Co(CO)3(NO)(ads) on CoAl(110) with Al/Co termination by rev-vdW-DF2 (remark: some starts fell apart, so it may be short-lived) -> shortest bond from adsorbate Co to surface Co 2.41 Å, shortest bond from adsorbate Co to surface Al 2.60 Å, shortest bond from adsorbate C to surface Co 1.82 Å, shortest bond from adsorbate N to surface Co 1.84 Å, shortest bond from adsorbate N to surface Al 2.00 Å, shortest bond from adsorbate O to surface Al 1.98 Å
Co adatom bearing a cyclic CCHCHCHCH ligand on Co(0001) by rev-vdW-DF2 -> shortest bond from adsorbate Co to surface Co 2.24 Å, shortest bond from adsorbate C to surface Co 2.00 Å, Co-C bond length within the adsorbate 1.90 Å, longest C-C bond length within the adsorbate 1.47 Å